First-principles data

DFT-HSE06 predicts that CdYSn2 in P4/mmm has an elastic constant C13 of 44.20 GPa, an elastic constant C33 of 107.7 GPa, an elastic constant C44 of 22.15 GPa, a VRH Poisson's ratio of 0.343, a longitudinal wave speed c_L in a polycrystal of 3.529 km/s and a polycrystalline shear wave velocity of 1.726 km/s.

DFT-HSE06 gives BaLaPd2P2 in P-3m1 a lowest zone-centre optic mode frequency (negative when imaginary) of 68.25 1/cm.

rVV10 gives Mo2SSe2Te in P3m1 (using the Hf2SSe2Te cell parameters) a density of electronic states g(E) within roughly 0.2 eV on either side of the Fermi level of 0.921 states/eV per atom, a DOS spin polarization near E_F of 64.95 % and a maximum local spin moment of 1.813 Bohr magnetons.

DFT (LDA) predicts that Ti2S2SeTe in P3m1 has a density of electronic states g(E) within roughly 0.2 eV on either side of the Fermi level of 0.394 states/eV per atom.